BiInO3 (Pnma) | hybrid DFT (HSE06) (remark: with spin-orbit coupling) | energy relative to competing phases: 69 meV per atom
Rb2TlPt3Ir3B7N7Te12 (P3) | r2SCAN+rVV10 | energy relative to competing phases: 86 meV per atom
Hf2HS (P4/nmm) | r2SCAN+rVV10 | energy relative to competing phases: 91 meV per atom | DOS at the Fermi level: 0.17 per eV per atom
Nb6AgTe (Cmcm) | DFT (r2SCAN) | energy relative to competing phases: 72 meV per atom | DOS at the Fermi level: 0.78 per eV per atom
Pd2Ir3Mn3 (P4mm) | DFT (r2SCAN) | energy relative to competing phases: 51 meV per atom | DOS at the Fermi level: 0.63 per eV per atom
Ga2Fe3 (C2/m) | DFT (r2SCAN) | energy relative to competing phases: 46 meV per atom | DOS at the Fermi level: 0.47 per eV per atom
Zr2Se (P4/nmm) | DFT (r2SCAN) | energy relative to competing phases: 72 meV per atom | DOS at the Fermi level: 0.53 per eV per atom
Mg35ThB72 (P6/mmm) | DFT (r2SCAN) | energy relative to competing phases: 24 meV per atom | atomization energy per atom: 4.91 eV per atom | DOS at the Fermi level: 0.22 per eV per atom
ScP2O2N3 (P2_1/c) | DFT (r2SCAN) | energy relative to competing phases: -12 meV per atom
Zn2Mg2LiNa3F12 (I4_1/acd) | DFT (r2SCAN) | energy relative to competing phases: 56 meV per atom
SnNi4Ge (Pmn2_1) | DFT (r2SCAN) | energy relative to competing phases: 91 meV per atom | DOS at the Fermi level: 0.52 per eV per atom
SrPb5Be24Hf6O42 (P31m) | DFT (r2SCAN) (remark: with spin-orbit coupling) | energy relative to competing phases: 33 meV per atom
Al2InSb3 (Cmc2_1) | DFT (r2SCAN) | energy relative to competing phases: 13 meV per atom
MnCr2GeC6Te2 (P3m1) | DFT (r2SCAN) | energy relative to competing phases: 78 meV per atom | DOS at the Fermi level: 0.24 per eV per atom
TaHf7Tl3Sb4S24 (P312) | DFT (r2SCAN) | energy relative to competing phases: 22 meV per atom
Lu7Pt16Cu8Be (P4/mmm) | DFT (r2SCAN) | energy relative to competing phases: 43 meV per atom | DOS at the Fermi level: 0.12 per eV per atom
BaRh8Ga6Bi2 (P4/mmm) | DFT (r2SCAN) | energy relative to competing phases: 2 meV per atom | DOS at the Fermi level: 0.30 per eV per atom
Re2Mo4SrSe8 (P-1) | DFT (r2SCAN) (remark: with spin-orbit coupling) | energy relative to competing phases: 32 meV per atom
romarchite (tin monoxide) | r2SCAN+rVV10 (remark: with spin-orbit coupling) | energy relative to competing phases: 45 meV per atom
CdAl (P63/mmc) | r2SCAN+rVV10 | energy relative to competing phases: 68 meV per atom | DOS at the Fermi level: 0.30 per eV per atom
Y13BaK12SbS25 (P1) | DFT (r2SCAN) | energy relative to competing phases: 20 meV per atom
HfFeAl (Cmcm) | DFT (r2SCAN) | energy relative to competing phases: 7 meV per atom | atomization energy per atom: 5.27 eV per atom | DOS at the Fermi level: 0.40 per eV per atom
Zr3HfSi5Se (Cmcm) | DFT (r2SCAN) | energy relative to competing phases: 11 meV per atom | DOS at the Fermi level: 0.28 per eV per atom
Al3Ga3Cu2TeS9 (P1) | DFT (r2SCAN) | energy relative to competing phases: 30 meV per atom | atomization energy per atom: 3.99 eV per atom
Cd3Hg (P-3m1) | r2SCAN+rVV10 (remark: with spin-orbit coupling) | energy relative to competing phases: 40 meV per atom
AlBaLiAs2 (Fddd) | DFT (r2SCAN) | energy relative to competing phases: -62 meV per atom
Rh2Ir2Si3As (P21/c) | DFT (r2SCAN) | energy relative to competing phases: 22 meV per atom
Al4ThC4 (P4/n) | DFT (r2SCAN) | energy relative to competing phases: -28 meV per atom
Ta5Sr2NaO10 (P2_1/m) | DFT (r2SCAN) (remark: with spin-orbit coupling) | energy relative to competing phases: 93 meV per atom
Ta8Zr3C7 (P-3m1) | DFT (r2SCAN) | energy relative to competing phases: 15 meV per atom | atomization energy per atom: 8.23 eV per atom | DOS at the Fermi level: 0.22 per eV per atom
ScVO4 (Pnma) | r2SCAN+rVV10 | energy relative to competing phases: 40 meV per atom
RhLi4H5 (I4/m) | r2SCAN+rVV10 | energy relative to competing phases: 24 meV per atom | DOS at the Fermi level: 0.14 per eV per atom